With r2SCAN, we obtain for Rb₂CuZn₃F₁₂ [P2₁/m, monoclinic] a μ_0M of 0.053 T and a P(E_F) of 58 %. With r2SCAN+rVV10, we obtain for CaAs [P63/mmc] a main component V_zz of the EFG tensor at Ca of -0.43 ×10²¹ V/m², a η of the EFG at Ca of 0.00, a Ca quadrupolar coupling constant C_Q (absolute value) of 0.428 MHz and a highest NQR transition frequency for Ca of 0.092 MHz.